DFT results

According to r²SCAN, Cu2YTbO4 in P-3m1 has a conduction-band density-of-states effective mass of 1.8 m₀, an effective density of states in the conduction band at 300 K of 6.1e+19 cm^-3, a spacing of the two lowest CBs of 0.50 eV, a hole effective mass of 3.5 m₀, a DOS effective mass m*_DOS (holes) of 13 m₀ and an effective density of states in the valence band at 300 K of 1.2e+21 cm^-3. According to r²SCAN, HfFe4Ni15 in P4/mmm has a calculated Eg of 0.0 eV. At the r²SCAN level, ZnFe3Nb2 in R-3m shows a Nb 4d PDOS at EF (states/eV/Nb atom) of 0.96, a Fe 3d PDOS at EF (states/eV/Fe atom) of 0.59 and a Zn 3d PDOS at EF (states/eV/Zn atom) of 0.027. According to r²SCAN, AmCuRaS3 in Cmcm has a μ_0M_s of 0.47 T and a spin polarisation P(EF) of 100 %. At the r²SCAN level, Ag5Mg4La in P4/mmm shows a La 5d PDOS at EF (states/eV/La atom) of 1.38, a La 4f PDOS at EF (states/eV/La atom) of 0.19 and an Ag 4d PDOS at EF (states/eV/Ag atom) of 0.036. At the r²SCAN level, Ba2SnGe2 in Cmmm shows a mean imaginary part of the interband dielectric function from 800 to 2500 nm of 22. At the r²SCAN+rVV10 level, SnCa2SrTe4 in P2/m shows a distance between the nearest calcium and tellurium atoms of 3.16 Å, a distance between the nearest tin and tellurium atoms of 3.23 Å and a distance between the nearest strontium and tellurium atoms of 3.28 Å. At the r²SCAN level, LaAg2InF8 in P2/m shows a compression modulus of 72 GPa.